DFT results

- CTe2 (Pbcn), +1.6% biaxial strain in the (001) plane, other dimensions held: r²SCAN+D3(BJ) calculated Eg 1.14 eV
- Fe₅Co₂Pt (R3m): HISS calculated Eg 0.00 eV
- Ba₃HfMn₂O₉ (P-3m1), +3% shear strain between [0001] and [11-20]: DFT-HSE06 calculated Eg 2.64 eV
- InGaCdO₄ (R3m): DFT-PBEsol calculated Eg 0.65 eV
- Fe₃B₂ (P4/mbm), at 3 GPa: DFT-r2SCAN calculated Eg 0.00 eV
- Ba₃Ag₃Cd₂GaGe₆ (F222): DFT-r2SCAN calculated Eg 0.00 eV
- Hf₂Mn₄Al₃ (P-3m1), on the lattice of Ti2Mn4Al3: SCAN calculated Eg 0.00 eV
- TaAs₂ (C2/m), +3% uniaxial strain along [010]: DFT-r2SCAN calculated Eg 0.00 eV
- CrPt2 (Cm), on the lattice of CrIr2: DFT-HSE06 calculated Eg 0.00 eV
- ZnWN2 (P63mc), at 20 GPa: LAK calculated Eg 0.25 eV
- Th2NAsO (P3m1): HISS calculated Eg 1.74 eV
- Cd2SnS3 (P-3m1): DFT-r2SCAN calculated Eg 0.28 eV